compound  case  method  remark  result
amorphous GeS2  one Ar atom, at one cell's bottleneck, centred 2.53 Å from the nearest atom of the undisturbed glass, closest contact Ar to S 3.02 Å, at the transition state  r2SCAN+rVV10  a learned potential made the glass; the top is approximate, as no saddle converged  Bader atomic charge Q(Ar) -0.03 e; maximum displacement magnitude among the glass matrix atoms 1.37 Å; strain energy E_strain of the host glass 0.37 eV
GaAs  Si-vacancy pair (Si_Ga–V_As), net magnetization 0 μB (q = +2), 1 μB (q = +1), metastable geometry for q = +2  r²SCAN  one charge is never the lowest (negative U); the pair isn't bound at some charges; such values missed their lab check  energy released on relaxing charge state +2 from the equilibrium geometry of charge state +1 to its own 0.72 eV; energy released on relaxing charge state +1 from the equilibrium geometry of charge state +2 to its own 0.35 eV
amorphous In-Ga-Zn oxide (In:Ga:Zn = 2:3:1)  Zn atom (neighbours O at 1.94, 1.94 and 1.98 Å; H at 1.62 Å; nearest metal Zn at 2.88 Å; 1.62 Å from the defect) at interstitial H (charge -1; as H on metal; nearest metals Zn at 1.6 Å, Ga at 1.9 Å, Zn at 2.3 Å, Ga at 2.8 Å and Ga at 3.0 Å)  r2SCAN ΔSCF  not checked against measurements; a learned potential made the glass; usually not the lowest form at this charge; without the cell's charged background, about 0.2 eV higher per unit of positive charge  Zn 2p BE shift vs. mean Zn BE of the defect-free film -0.07 eV
Si at the Σ11 (332)[1-10] symmetric tilt grain boundary in bcc Mo  substituting for Mo 1.9 Å from the boundary plane, one solute atom per 0.93 nm²  r²SCAN  this method missed its lab check  impurity segregation energy with respect to the substitutional position in bulk Mo (negative = attractive) -0.51 eV